PET-OMat-S (machine-learned potential) run on CrCo₄Ga₃ (P4/mmm) finished: G_Hill = 75.48 GPa, VRH-averaged elastic modulus E = 198.3 GPa, elastic stiffness constant C11 = 235.9 GPa, elastic stiffness constant C12 = 153.4 GPa, elastic stiffness constant C13 = 145.8 GPa, elastic stiffness constant C33 = 232.1 GPa